Computed values

| compound | symmetry | system | functional | remark | result |
|---|---|---|---|---|---|
| NiTa2O6 | P42/mnm, tetragonal | Mn_Ta defect, 1 in 8 | HSE | - | calculated maximum gap around the Fermi energy 1.981 eV; calculated HOMO-LUMO energy gap ΔE_HL 0.186 eV; maximum local spin moment 2.832 μ_B |
| Ca2Pd4Ga3Sn | P-4m2 | neutral Sn-on-Pd antisite (site 2 of 3), 30-atom cell | r²SCAN | - | average outward movement of the atoms coordinating the defect site 0.179 Å; maximum host-atom displacement Δr_max 0.208 Å |
| Y2SnC | P63/mmc | (11-20) surface, 9.0 Å film | PET-OMat-S (machine-learned potential) | - | surface formation energy 1.01 J m⁻² |
| Rh2CoAl | Fm-3m, cubic | (110) surface plane, 6.3 Å film | rMS-RPBEl | doubtful: it includes the strain energy of another functional's geometry | surface formation energy 1.99 J m⁻² |
| TaPt | - | (110) film, about 9 Å thick ({11-22} on the underlying hexagonal axes), with Pd for the outermost Pt | HSE | - | work function Φ 4.32 eV |
| HfPtSi | Pnma, orthorhombic | Nb_Hf defect, 1 in 8 | vdW-DF3-opt1 | doubtful: it includes the strain energy of another functional's geometry | substitution energy E_sub 0.93 eV |
| 1T-SiTe2 | - | Cu_Si defect, 1 in 9 | r2SCAN+rVV10 | - | a-axis length 3.758 Å; unit-cell edge length c 6.761 Å; average nearest-neighbor distance at the 6-coordinate dopant site 2.695 Å; per-atom volume change ΔV/V_0 -1.275 % |
| Ti6In6P2N | C2/m | - | r²SCAN | - | average volume per atom 19.0 Å3/atom |